Computed values

r2SCANh gives rhombohedral In3Ga5P2As6 (space group No. 160) (under +3.6% shear between [1-100] and [0001]) a theoretical energy gap of 0.79 eV.